First-principles data

[r2SCAN] Se3Ta (space group P21/m): C* = 9, lightness index L* = 66, a* value = 6, b* color value (+ yellow, − blue) = 6, second-largest principal plasma energy ħω_p as a fraction of the largest = 0.41, solar absorptance of a flat surface = 56 %
[r2SCAN] LuSe2 (space group Immm): C* = 20, second-largest principal plasma energy ħω_p as a fraction of the largest = 0.32, LSPR quality factor −ε′/ε″ (λ = 1064 nm) = 1.10
[r2SCAN] NOsV3 (space group Pm-3m): C* = 3, lightness index L* = 79, a* value = 0.00, b* color value (+ yellow, − blue) = -3, lowest of the three principal plasma energies = 3.77 eV, second-largest principal plasma energy ħω_p as a fraction of the largest = 1
[r2SCAN] MnCo2Ga4 (space group P4/mmm): C* = 5, lightness index L* = 79, a* value = -3, b* color value (+ yellow, − blue) = 4, lowest of the three principal plasma energies = 1.53 eV, second-largest principal plasma energy ħω_p as a fraction of the largest = 0.71
[r2SCAN] FeTa2W (space group Fm-3m): C* = 5, lightness index L* = 84, a* value = -2, b* color value (+ yellow, − blue) = 5, lowest of the three principal plasma energies = 3.88 eV, second-largest principal plasma energy ħω_p as a fraction of the largest = 0.99